Calculated properties

r²SCAN+SOC predicts that molybdenum iridium oxide (Mo2IrO6) (P-3m1, trigonal) (at 10 GPa) (remark: not the ground state) has an electronic DOS in a window of about ±0.2 eV centered on the Fermi energy of 0.193 states/eV per atom, a maximum spin magnetic moment on a single atom of 1.763 μB and a maximum magnitude of the site-projected orbital moment of 0.055 μB.
vdW-DF-cx predicts that LaCuPb (P63mc) (+0.75% biaxial strain in the (10-10) plane) has an electronic DOS in a window of about ±0.2 eV centered on the Fermi energy of 0.227 states/eV per atom.
rVV10 gives indium palladium boride (In2Pd6B) (Fm-3m, cubic) an electronic DOS in a window of about ±0.2 eV centered on the Fermi energy of 0.385 states/eV per atom.
DFT-PBEsol gives intermetallic Au3Mg (I4/mmm, tetragonal) an electronic DOS in a window of about ±0.2 eV centered on the Fermi energy of 0.299 states/eV per atom, a mean Fermi velocity ⟨vF⟩ of 11.19 10⁵ m/s, a GH of 34.71 GPa, a VRH-averaged elastic modulus E of 95.91 GPa, an elastic modulus C11 of 163.7 GPa and an elastic modulus C12 of 113.3 GPa.